{"compound": "Mg3MnO4", "space_group": "I4/mmm", "method": "r2SCAN+U", "formation energy per atom [eV/atom]": -2.75}
{"compound": "BaCa(O2)2", "space_group": "P-1", "system": "non-spin-polarized", "method": "PBE0", "formation energy per atom [eV/atom]": -1.93}
{"compound": "orthorhombic OsB2", "method": "r2SCAN+rVV10", "formation energy per atom [eV/atom]": -0.23}
{"compound": "Ti3GeSiN6", "space_group": "P21/m", "method": "r2SCAN", "formation energy per atom [eV/atom]": -1.33}
{"compound": "Mg3ZnO4", "space_group": "Pm-3m", "method": "HSE06", "formation energy per atom [eV/atom]": -2.46}
{"compound": "TbRhAl2", "space_group": "Cmcm", "method": "r2SCAN", "formation energy per atom [eV/atom]": -0.89}
{"compound": "TiSnO4", "space_group": "P2/c", "method": "r2SCAN", "formation energy per atom [eV/atom]": -2.58}
{"compound": "MgBe2(PO4)2", "space_group": "R3", "method": "HSE06", "formation energy per atom [eV/atom]": -2.63}
{"compound": "In7Te10", "space_group": "R32", "method": "r2SCAN+rVV10", "formation energy per atom [eV/atom]": -0.42}
{"compound": "Mo2RePt3", "space_group": "Pmma", "method": "PBEsol", "formation energy per atom [eV/atom]": -0.28}
{"compound": "Ca2Ir2Sn", "space_group": "C2/c", "method": "PBEsol", "formation energy per atom [eV/atom]": -0.54}
{"compound": "CsRbIn2F6", "space_group": "Pc", "method": "r2SCAN+rVV10", "formation energy per atom [eV/atom]": -2.75}
{"compound": "In3Se3S", "space_group": "P-3m1", "method": "r2SCAN+rVV10", "formation energy per atom [eV/atom]": -0.68}
{"compound": "Sr2MgCdAs2Se", "space_group": "R3m", "method": "r2SCAN", "formation energy per atom [eV/atom]": -1.38}
{"compound": "CuGaGe2P4", "space_group": "I-4", "method": "r2SCAN+rVV10", "formation energy per atom [eV/atom]": -0.24}
{"compound": "Tm13Te20", "space_group": "P2/m", "method": "r2SCAN+rVV10", "formation energy per atom [eV/atom]": -1.58}